| crystal | case | method | remark | result |
|---|---|---|---|---|
| substitutional H on one Si site 4.4 Å below the Si-terminated (112) surface of tetragonal MoSi2 | H at the side of the vacancy, vacancy formation included | rev-vdW-DF2 | - | h_H above the clean-surface top atomic plane -4.01 Å; H off-centering distance 0.88 Å; shortest d(H–Mo) 1.77 Å; shortest d(H–Si) 2.19 Å; Bader charge on H -0.27 e; maximal displacement magnitude among host atoms 0.15 Å |
| atomic H on the TiN(100) surface | H coverage 9.8 atoms/nm² (7 per cell), most weakly bound adatom at its most stable site, the rest staying adsorbed | rev-vdW-DF2 | metastable, as a structure with two adatoms bonded lies lower | h_H above the clean-surface top atomic plane 1.75 Å; shortest d(H–Ti) 1.77 Å; distance from H to its nearest H neighbor in the adlayer 2.30 Å; Bader charge on H -0.44 e |
| H* on Al/Ru-terminated RuAl(110) | H at its most stable site, 1.3 atoms/nm² | rev-vdW-DF2 | - | h_H above the clean-surface top atomic plane 0.98 Å; shortest d(H–Ru) 1.81 Å; shortest d(H–Al) 2.05 Å; Bader charge on H -0.35 e |
| substitutional H on one Al site 1.1 Å below the Al-terminated Al3Ti(110) surface | H at the side of the vacancy, vacancy formation included | rev-vdW-DF2 | - | h_H above the clean-surface top atomic plane -0.17 Å; H off-centering distance 1.53 Å; shortest d(H–Ti) 1.87 Å; shortest d(H–Al) 2.00 Å; Bader charge on H -0.74 e; maximal displacement magnitude among host atoms 0.17 Å |